Calculated properties

crystal & symmetry & system & experiment & theory & remark & surface energy [J/m²] \\
\hline
NiCuAl & P3m1 & (11-20) surface, 5.3 Å film & - & EAM (force field) & - & 1.5 \\
Pb$_{5}$S$_{2}$Se$_{2}$Te & R$\bar{3}$m, No. 166 & (11$\bar{2}$0) slab, film 4.3 angstroms in thickness & - & MACE-MPA-0 (machine-learned potential) & - & 0.2 \\
tetragonal WO$_{3}$ & P4/ncc, No. 130 & (100) slab, film 7.9 angstroms in thickness & - & r2SCAN & doubtful: it includes the strain energy of another functional's geometry & 1.0 \\
HfTiGe$_{2}$Si$_{2}$ & C2, No. 5 & (100) slab, film 6.6 angstroms in thickness & - & PBE & - & 1.6 \\
In$_{2}$PSb & R3m, No. 160 & (11$\bar{2}$0) slab, film 8.8 angstroms in thickness & - & MACE-MPA-0 (machine-learned potential) & - & 0.4 \\
Pd$_{2}$Ga & Pnma, No. 62 & (010) slab, film 4.1 angstroms in thickness & - & PBE & - & 1.3 \\
Cu & Fm$\bar{3}$m, No. 225 & (110) slab, film 5.1 angstroms in thickness & Cu (Fm-3m): mean surface energy = 1.67 J/m² (near melting point) & PBEsol & - & 1.9 \\
Co$_{3}$Cu$_{3}$Al$_{2}$ & R$\bar{3}$m, No. 166 & (10$\bar{1}$0) slab, film 5.8 angstroms in thickness & - & EAM (force field) & - & 1.8 \\
Ga$_{3}$AlAs$_{2}$Sb$_{2}$ & P3m1, No. 156 & (11$\bar{2}$0) slab, film 8.4 angstroms in thickness & - & SevenNet-0+D3(BJ) (machine-learned potential) & - & 0.6 \\
AlCu & P$\bar{6}$m2, No. 187 & (11$\bar{2}$0) slab, film 11.0 angstroms in thickness & - & PBE & doubtful: it includes the strain energy of another functional's geometry & 1.1 \\
full-Heusler NbFe$_{2}$Al & Fm$\bar{3}$m, No. 225 & (110) slab, film 6.3 angstroms in thickness & - & r2SCAN & doubtful: it includes the strain energy of another functional's geometry & 3.0 \\
Zr$_{2}$CN & R$\bar{3}$m, No. 166 & (11$\bar{2}$0) slab, film 9.8 angstroms in thickness & - & optB88-vdW & doubtful: it includes the strain energy of another functional's geometry & 3.2 \\
3C-Ag & - & (111) slab, film 11.7 angstroms in thickness & Ag (Fm-3m): mean surface energy = 1.14 J/m² (crystal-vapor) & PBE & doubtful: it includes the strain energy of another functional's geometry & 0.7 \\
thortveitite-type Cd$_{2}$V$_{2}$O$_{7}$ & - & (110) slab, film 11.1 angstroms in thickness & - & r2SCAN & - & 0.5 \\
In$_{2}$O$_{3}$ & P3$_{1}$21, No. 152 & (0001) slab, film 4.9 angstroms in thickness & - & MACE-MPA-0 (machine-learned potential) & - & 1.2 \\
Hf$_{2}$RuNi & Fm$\bar{3}$m, No. 225 & (110) slab, film 4.5 angstroms in thickness & - & SevenNet-l3i5 (machine-learned potential) & - & 1.0 \\